Computed values

formula	functional	remark	log10 of the backward rate constant in s⁻¹ (300 °C, per site at unit coverages)
the reaction AlH(N(CH3)2)* → Al(N(CH3)2)* + H* on Mo(110)	harmonic transition-state theory on r²SCAN+rVV10//rev-vdW-DF2	the same calculation in rev-vdW-DF2 missed its lab check on barriers	10.4